Simulation summary

1. weberite-type Sm3NbO7 in Cmcm, No. 63: DFT (r2SCAN) formation energy -3.6 eV/atom
2. ScTi3N4 in Pm-3m, No. 221: r2SCAN+rVV10 mass per unit volume 5.16 g/cm^3, decomposition energy ΔE_d (compound minus competing phases) 34 meV per atom, cohesion energy 6.82 eV/atom, DOS(E_F) 0.38 per eV per atom
3. manganese(II) orthophosphate (Mn3(PO4)2) in P21/c, No. 14: r2SCAN+rVV10 magnetic moment per atom 0.0 μB/atom
4. carbon monoxide (CO) in Pnma, No. 62: an optimally tuned hybrid (PBE-based) calculated energy difference ΔE_g between the smallest direct and fundamental band gaps using the optimally tuned (OT) hybrid 0.16 eV, tuned short-range Fock exchange fraction α 55.8 %, WF spread Ω for the orbital used to tune the hybrid 1.39 Å²